Relaxed structures from a DFT study of Au on Ga's site at the Ga core of the perfect 60° dislocation in GaAs (F-43m)

They can include metastable forms and reference structures, such as a clean host or a free molecule. Learned potentials proposed many of the starting structures, and made any amorphous part.

The defect in the dipole's cell (As288AuGa287, charge +2), relaxed in r2SCAN:
576
Lattice="18.9511 -19.7375 -0.8986 22.6495 19.7375 0.508 0 0 16.0337" pbc="T T T"
As 23.008 -3.713 -0.003
Ga 18.335 -2.879 -0.014
Ga 25.318 -2.877 -0.005
Ga 23.182 -6.177 0.133
As 16.093 -3.755 0.082
As 20.644 -16.862 0.217
Ga 23.023 -16.027 0.211
As 23.19 -13.561 0.241
As 25.608 -10.277 0.228
Ga 20.928 -9.457 0.224
As 20.872 -6.995 0.159
As 27.957 -6.924 0.196
Ga 16.269 -6.198 0.224
As 30.336 -3.442 0.157
Ga 16.097 -16.048 0.289
As 16.269 -13.592 0.345
Ga 25.555 -12.767 0.252
Ga 18.575 -12.748 0.276
As 18.622 -10.29 0.274
Ga 27.955 -9.441 0.263
Ga 30.298 -5.992 0.254
Ga 14.069 -9.496 0.397
As 14.011 -7.07 0.397
Ga 11.646 -3.019 0.414
As 11.14 -0.646 0.385
As 11.782 -10.309 0.532
Ga 32.866 -2.71 0.474
Ga 9.475 -6.374 0.629
As 7.163 -7.056 0.739
As 40.442 -0.441 0.659
Ga 35.793 0.429 0.742
As 9.473 -3.991 0.757
Ga 5.17 -2.858 0.886
As 33.354 -0.293 0.881
As 36.432 2.849 0.877
Ga 1.203 0.44 1.047
Ga 34.437 7.014 0.983
As 5.706 -0.442 1.079
Ga 8.13 0.332 1.072
As 8.82 2.743 1.142
Ga 32.159 3.865 1.079
As 32.139 6.287 1.115
As 29.874 3.142 1.172
As 11.314 6.003 1.248
Ga 27.555 7.082 1.248
Ga 29.813 10.272 1.182
Ga 11.356 3.454 1.265
Ga 13.651 6.924 1.321
As 13.657 9.445 1.267
As 27.516 9.501 1.265
Ga 16 10.272 1.344
As 16.065 12.761 1.348
Ga 25.329 13.589 1.347
Ga 25.463 3.73 1.426
As 18.403 6.152 1.404
As 25.312 6.179 1.356
Ga 20.711 6.98 1.402
As 20.667 9.443 1.375
Ga 22.971 10.279 1.353
As 23.026 12.738 1.384
Ga 18.424 13.556 1.394
As 25.504 16.041 1.429
As 14.444 -0.54 1.546
As 16.252 2.835 1.458
As 23.216 2.858 1.503
Ga 18.557 3.686 1.488
As 18.625 16.021 1.456
Ga 20.997 16.859 1.468
As 21.357 -0.44 1.735
As 28.161 -0.41 1.682
Ga 16.677 0.388 1.662
Ga 23.62 0.416 1.71
As 19.514 -3.716 2.014
As 26.596 -3.668 2.047
Ga 21.796 -2.882 1.972
Ga 30.108 0.886 1.95
Ga 14.931 -2.924 2.068
Ga 28.946 -2.781 2.081
Ga 19.536 -16.024 2.228
Ga 22.042 -12.736 2.245
As 22.094 -10.271 2.231
Ga 24.425 -9.457 2.222
As 17.418 -7.017 2.23
As 24.387 -6.982 2.154
Ga 19.701 -6.173 2.154
Ga 26.714 -6.143 2.175
As 17.204 -16.883 2.27
As 19.712 -13.565 2.272
As 29.119 -10.317 2.287
Ga 17.484 -9.467 2.283
As 31.478 -6.883 2.292
Ga 15.175 -12.749 2.363
As 15.195 -10.308 2.389
Ga 12.874 -6.269 2.416
Ga 33.854 -6.115 2.444
As 12.748 -3.856 2.401
As 34.024 -3.624 2.479
Ga 10.64 -9.528 2.553
As 10.616 -7.127 2.608
Ga 36.459 -2.861 2.568
As 37.009 -0.434 2.66
Ga 39.372 0.419 2.664
Ga 6.073 -6.212 2.765
Ga 8.461 -3.095 2.799
As 6.161 -3.78 2.868
Ga 35.406 3.748 2.897
As 35.525 6.191 2.977
As 9.047 -0.729 3.099
As 2.268 -0.413 3.054
Ga 4.645 0.436 3.083
Au 32.166 0.457 3.072
As 5.202 2.862 3.114
As 33.141 2.992 3.101
Ga 7.651 3.621 3.141
Ga 30.996 7.101 3.115
Ga 28.787 3.93 3.225
As 7.76 6.112 3.163
As 28.704 6.331 3.237
Ga 10.14 6.893 3.231
As 30.968 9.508 3.163
Ga 12.489 10.323 3.248
As 12.667 2.707 3.308
As 14.877 6.123 3.35
Ga 26.391 10.303 3.289
As 26.424 12.741 3.337
Ga 13.147 0.241 3.429
As 26.625 2.894 3.424
Ga 14.988 3.638 3.42
As 21.882 6.156 3.411
Ga 17.204 6.967 3.394
Ga 24.163 7.001 3.364
As 17.178 9.446 3.358
As 24.111 9.453 3.351
Ga 19.507 10.264 3.379
As 19.571 12.731 3.398
Ga 21.899 13.564 3.397
Ga 24.431 16.891 3.447
As 19.767 2.857 3.517
Ga 22.047 3.698 3.493
As 22.098 16.024 3.467
As 17.898 -0.442 3.713
Ga 20.165 0.41 3.704
Ga 27.052 0.455 3.708
As 24.811 -0.432 3.756
As 23.014 -3.706 4.006
Ga 18.338 -2.876 3.996
Ga 25.324 -2.867 4.006
Ga 23.186 -6.17 4.141
As 16.096 -3.75 4.091
As 20.642 -16.86 4.228
Ga 23.023 -16.026 4.222
As 25.61 -10.273 4.237
Ga 20.934 -9.451 4.232
As 20.876 -6.989 4.168
As 27.964 -6.915 4.203
Ga 16.273 -6.192 4.233
As 30.347 -3.423 4.162
Ga 16.143 -16.024 4.29
As 23.191 -13.559 4.25
Ga 25.556 -12.764 4.261
Ga 18.59 -12.736 4.283
As 18.628 -10.282 4.283
Ga 27.958 -9.434 4.272
Ga 30.308 -5.978 4.262
As 16.288 -13.575 4.353
Ga 14.075 -9.481 4.406
As 14.015 -7.058 4.405
Ga 11.645 -3.018 4.423
As 11.138 -0.645 4.394
As 11.789 -10.282 4.539
Ga 32.886 -2.697 4.455
Ga 9.475 -6.373 4.638
As 7.163 -7.055 4.746
As 40.42 -0.432 4.682
Ga 36.047 0.465 4.69
As 9.472 -3.99 4.764
Ga 5.171 -2.858 4.895
As 33.732 -0.311 4.864
As 36.493 2.892 4.872
Ga 34.447 7.047 4.995
As 5.708 -0.442 5.089
Ga 8.132 0.333 5.08
Ga 1.192 0.441 5.064
Ga 32.141 4.001 5.062
As 32.132 6.388 5.112
Ga 30.585 0.779 5.158
As 8.82 2.743 5.151
As 29.91 3.131 5.189
Ga 29.814 10.272 5.189
Ga 11.356 3.455 5.274
As 11.314 6.004 5.256
Ga 13.65 6.926 5.33
Ga 27.565 7.074 5.269
As 13.656 9.448 5.275
As 27.52 9.496 5.28
Ga 25.466 3.731 5.41
As 18.404 6.153 5.412
As 25.316 6.181 5.362
Ga 20.711 6.98 5.409
As 20.668 9.443 5.383
Ga 15.999 10.276 5.351
Ga 22.973 10.278 5.362
As 23.028 12.737 5.393
As 16.062 12.77 5.355
Ga 18.423 13.56 5.404
Ga 25.33 13.589 5.356
As 25.505 16.042 5.438
As 16.252 2.836 5.467
As 23.221 2.858 5.509
Ga 18.557 3.686 5.496
As 18.622 16.027 5.472
Ga 20.994 16.866 5.48
As 14.444 -0.538 5.553
As 21.368 -0.436 5.748
As 28.427 -0.295 5.679
Ga 16.678 0.39 5.67
Ga 23.633 0.415 5.728
As 19.519 -3.711 6.023
As 26.616 -3.641 6.049
Ga 21.801 -2.878 5.981
Ga 14.931 -2.922 6.076
Ga 28.95 -2.715 6.07
Ga 19.54 -16.021 6.242
As 22.098 -10.265 6.239
Ga 24.43 -9.448 6.23
As 17.424 -7.01 6.239
As 24.397 -6.97 6.161
Ga 19.705 -6.168 6.163
Ga 26.726 -6.123 6.18
As 17.207 -16.881 6.288
As 19.714 -13.562 6.283
Ga 22.044 -12.732 6.255
As 29.12 -10.315 6.296
Ga 17.489 -9.457 6.292
As 31.478 -6.879 6.301
Ga 15.185 -12.729 6.368
As 15.205 -10.294 6.397
Ga 12.874 -6.266 6.426
Ga 33.85 -6.103 6.447
As 12.748 -3.853 6.409
As 34.012 -3.597 6.503
Ga 10.639 -9.523 6.566
As 10.615 -7.124 6.618
Ga 36.454 -2.854 6.581
As 36.997 -0.428 6.734
Ga 39.37 0.423 6.712
Ga 32.534 0.697 6.747
Ga 6.074 -6.213 6.774
Ga 8.461 -3.094 6.808
As 6.161 -3.781 6.877
Ga 35.446 3.783 6.886
As 33.163 3.06 7.026
As 35.545 6.208 6.975
As 9.045 -0.728 7.108
As 2.268 -0.413 7.064
Ga 4.646 0.435 7.092
As 5.202 2.862 7.124
Ga 7.651 3.621 7.15
Ga 30.986 7.117 7.136
Ga 28.785 3.874 7.197
As 7.761 6.112 7.172
Ga 10.14 6.894 7.24
As 30.963 9.52 7.179
As 12.666 2.708 7.316
As 28.716 6.292 7.252
Ga 12.489 10.326 7.257
Ga 26.392 10.306 7.297
As 26.425 12.743 7.346
Ga 13.146 0.242 7.436
As 26.607 2.914 7.426
Ga 14.988 3.64 7.428
As 14.877 6.125 7.358
As 21.882 6.158 7.418
Ga 17.204 6.968 7.401
Ga 24.164 6.999 7.369
As 17.178 9.448 7.364
As 24.112 9.452 7.359
Ga 19.508 10.264 7.386
As 19.572 12.732 7.406
Ga 21.9 13.565 7.405
As 19.769 2.858 7.524
Ga 22.048 3.701 7.495
As 22.099 16.025 7.475
Ga 24.432 16.891 7.456
Ga 27.149 0.507 7.627
As 17.898 -0.442 7.72
As 24.894 -0.414 7.744
Ga 20.164 0.41 7.71
As 23.024 -3.698 8.013
Ga 18.338 -2.875 8.004
Ga 25.336 -2.857 8.007
Ga 23.191 -6.165 8.148
As 16.096 -3.75 8.099
As 20.645 -16.86 8.241
Ga 23.024 -16.025 8.232
As 25.61 -10.273 8.245
Ga 20.934 -9.45 8.24
As 20.881 -6.986 8.175
As 27.961 -6.917 8.21
Ga 16.272 -6.191 8.241
As 30.33 -3.43 8.165
Ga 16.113 -16.037 8.296
As 23.191 -13.558 8.259
Ga 25.556 -12.764 8.269
Ga 18.581 -12.741 8.292
As 18.628 -10.283 8.291
Ga 27.956 -9.435 8.28
Ga 30.301 -5.981 8.271
As 16.275 -13.583 8.36
Ga 14.073 -9.482 8.414
As 14.014 -7.059 8.413
Ga 11.645 -3.016 8.432
As 11.138 -0.643 8.401
As 11.788 -10.292 8.546
Ga 32.849 -2.721 8.504
Ga 9.476 -6.372 8.648
As 40.437 -0.44 8.704
Ga 35.859 0.451 8.712
As 7.163 -7.053 8.758
As 9.472 -3.989 8.773
As 33.421 -0.291 8.788
Ga 5.172 -2.861 8.905
As 36.446 2.866 8.877
Ga 34.445 7.039 8.997
As 5.705 -0.444 9.101
Ga 8.129 0.331 9.091
Ga 1.202 0.442 9.078
Ga 32.151 3.96 9.054
As 32.133 6.351 9.109
As 8.819 2.742 9.16
As 29.911 3.115 9.194
Ga 29.811 10.276 9.203
Ga 11.356 3.454 9.283
As 11.314 6.004 9.265
Ga 13.651 6.926 9.338
Ga 27.564 7.071 9.263
As 13.656 9.448 9.283
As 27.52 9.493 9.285
Ga 25.456 3.733 9.424
As 18.403 6.154 9.419
As 25.315 6.182 9.371
Ga 20.71 6.981 9.417
As 20.668 9.444 9.392
Ga 15.999 10.277 9.355
Ga 22.972 10.279 9.369
As 23.027 12.738 9.401
As 16.061 12.773 9.359
Ga 18.423 13.559 9.412
Ga 25.33 13.59 9.365
As 25.505 16.042 9.448
As 16.252 2.836 9.474
As 23.215 2.857 9.513
Ga 18.556 3.687 9.501
As 18.622 16.024 9.481
Ga 20.995 16.861 9.49
As 14.442 -0.539 9.56
As 21.383 -0.435 9.743
As 28.287 -0.362 9.738
Ga 16.675 0.389 9.676
Ga 23.654 0.417 9.704
As 19.52 -3.712 10.029
Ga 21.802 -2.878 9.986
As 26.609 -3.654 10.059
Ga 14.93 -2.922 10.084
Ga 28.959 -2.771 10.107
Ga 30.261 0.907 10.11
Ga 19.527 -16.024 10.248
As 22.095 -10.268 10.248
Ga 24.427 -9.452 10.238
As 17.424 -7.011 10.246
As 24.393 -6.975 10.17
Ga 19.705 -6.168 10.17
Ga 26.721 -6.134 10.19
As 17.188 -16.886 10.291
As 19.708 -13.565 10.29
Ga 22.04 -12.735 10.262
As 29.118 -10.317 10.304
Ga 17.487 -9.46 10.299
As 31.475 -6.885 10.308
Ga 15.18 -12.733 10.378
As 15.202 -10.298 10.404
Ga 12.873 -6.267 10.433
As 12.747 -3.855 10.417
Ga 33.851 -6.118 10.461
As 34.009 -3.633 10.505
Ga 10.64 -9.527 10.571
As 10.616 -7.128 10.626
Ga 36.439 -2.862 10.586
As 36.94 -0.427 10.708
Ga 39.33 0.419 10.699
Ga 6.075 -6.218 10.787
Ga 8.463 -3.097 10.817
As 6.164 -3.785 10.888
Ga 32.545 0.728 10.868
Ga 35.456 3.783 10.906
As 33.167 3.081 11.041
As 35.539 6.206 10.983
As 9.049 -0.731 11.116
As 2.266 -0.414 11.08
Ga 4.645 0.435 11.104
As 5.201 2.862 11.134
Ga 30.996 7.103 11.134
Ga 7.65 3.621 11.159
Ga 28.767 3.909 11.198
As 7.759 6.112 11.18
Ga 10.139 6.892 11.248
As 30.967 9.507 11.186
As 12.667 2.707 11.325
As 28.711 6.315 11.258
Ga 12.487 10.323 11.266
Ga 26.391 10.304 11.302
Ga 13.147 0.24 11.445
As 26.602 2.91 11.436
Ga 14.988 3.639 11.435
As 14.877 6.124 11.366
As 21.881 6.157 11.425
Ga 17.204 6.969 11.408
Ga 24.161 7.001 11.376
As 17.177 9.449 11.371
As 24.111 9.452 11.367
Ga 19.506 10.264 11.395
As 19.57 12.732 11.415
As 26.425 12.74 11.353
Ga 21.899 13.564 11.414
As 19.765 2.857 11.529
Ga 22.043 3.699 11.501
As 22.098 16.023 11.487
Ga 24.43 16.89 11.465
As 17.898 -0.443 11.722
Ga 20.164 0.409 11.705
Ga 27.048 0.487 11.689
As 24.822 -0.435 11.765
As 23.015 -3.707 12.022
Ga 18.336 -2.877 12.01
Ga 25.326 -2.871 12.017
As 16.095 -3.752 12.106
As 20.632 -16.862 12.248
Ga 23.016 -16.027 12.239
Ga 20.93 -9.454 12.249
As 20.876 -6.992 12.184
As 27.959 -6.922 12.22
Ga 16.27 -6.194 12.249
Ga 23.185 -6.172 12.157
As 30.337 -3.44 12.191
Ga 16.111 -16.043 12.31
As 23.187 -13.561 12.267
Ga 25.553 -12.767 12.278
Ga 18.577 -12.744 12.301
As 18.624 -10.287 12.299
As 25.607 -10.276 12.253
Ga 27.955 -9.44 12.289
Ga 30.301 -5.994 12.283
As 16.273 -13.588 12.369
Ga 14.071 -9.486 12.421
As 14.013 -7.063 12.421
Ga 11.646 -3.019 12.44
As 11.14 -0.646 12.413
Ga 32.875 -2.751 12.511
As 11.786 -10.297 12.554
Ga 9.476 -6.377 12.656
As 40.395 -0.432 12.707
Ga 35.894 0.432 12.739
As 7.166 -7.066 12.77
As 9.473 -3.993 12.784
As 33.493 -0.335 12.806
Ga 5.173 -2.859 12.912
As 36.452 2.858 12.89
Ga 34.443 7.033 13.008
As 5.713 -0.444 13.106
Ga 8.136 0.332 13.097
Ga 1.175 0.441 13.083
Ga 32.134 3.955 13.076
As 32.131 6.345 13.123
As 8.822 2.743 13.167
As 29.891 3.115 13.194
Ga 29.818 10.258 13.214
Ga 11.358 3.454 13.291
As 11.315 6.003 13.273
Ga 13.651 6.925 13.346
Ga 27.557 7.078 13.274
As 13.656 9.445 13.291
As 27.517 9.497 13.294
Ga 25.449 3.736 13.434
As 18.403 6.152 13.427
As 25.31 6.183 13.379
Ga 20.71 6.979 13.425
As 20.667 9.442 13.399
Ga 16 10.273 13.367
Ga 22.972 10.277 13.378
As 23.028 12.735 13.408
As 16.061 12.762 13.372
Ga 18.419 13.561 13.42
Ga 25.33 13.588 13.371
As 16.252 2.834 13.483
As 23.208 2.857 13.522
Ga 18.557 3.686 13.511
As 18.614 16.029 13.487
As 25.507 16.04 13.454
Ga 20.986 16.865 13.496
As 14.445 -0.541 13.569
As 28.263 -0.367 13.748
Ga 16.679 0.388 13.683
Ga 23.605 0.415 13.721
As 21.348 -0.443 13.752
As 19.514 -3.717 14.038
Ga 21.795 -2.883 13.995
As 26.6 -3.661 14.069
Ga 14.93 -2.925 14.092
Ga 28.946 -2.776 14.119
Ga 30.256 0.892 14.075
Ga 24.425 -9.456 14.247
As 24.389 -6.98 14.179
Ga 19.7 -6.173 14.179
Ga 26.718 -6.141 14.2
As 17.182 -16.89 14.306
Ga 19.521 -16.028 14.26
As 19.705 -13.569 14.3
Ga 22.037 -12.737 14.272
As 22.093 -10.271 14.256
As 29.118 -10.32 14.313
Ga 17.484 -9.465 14.308
As 17.419 -7.016 14.254
As 31.476 -6.891 14.319
Ga 15.176 -12.74 14.387
As 15.198 -10.304 14.412
Ga 12.873 -6.273 14.441
As 12.747 -3.859 14.426
Ga 33.851 -6.125 14.473
As 34.01 -3.642 14.526
Ga 10.639 -9.537 14.58
As 10.615 -7.134 14.636
Ga 36.437 -2.86 14.598
Ga 39.311 0.416 14.726
Ga 6.074 -6.214 14.791
Ga 8.462 -3.095 14.825
As 36.916 -0.425 14.758
As 6.162 -3.782 14.894
Ga 32.539 0.677 14.862
Ga 35.449 3.767 14.917
As 33.164 3.041 15.047
As 35.534 6.194 14.992
As 9.047 -0.73 15.125
As 2.272 -0.416 15.072
Ga 4.648 0.435 15.103
As 5.202 2.862 15.138
Ga 7.651 3.62 15.165
Ga 28.753 3.908 15.208
As 7.759 6.111 15.187
Ga 31.001 7.073 15.159
As 30.971 9.486 15.204
As 12.667 2.706 15.334
As 28.705 6.313 15.264
Ga 10.139 6.89 15.256
Ga 12.487 10.318 15.274
Ga 26.388 10.308 15.311
As 26.589 2.908 15.445
Ga 14.989 3.637 15.444
As 14.878 6.122 15.374
As 21.88 6.156 15.436
Ga 17.205 6.966 15.418
Ga 24.161 7 15.389
As 17.178 9.445 15.381
As 24.11 9.452 15.376
Ga 19.507 10.263 15.402
As 19.571 12.73 15.421
As 26.423 12.743 15.361
Ga 21.899 13.563 15.42
Ga 13.149 0.24 15.453
As 19.766 2.856 15.542
Ga 22.046 3.699 15.516
As 22.099 16.022 15.487
Ga 24.432 16.888 15.47
As 17.894 -0.445 15.736
Ga 20.158 0.409 15.724
Ga 26.999 0.48 15.679
As 24.783 -0.444 15.762
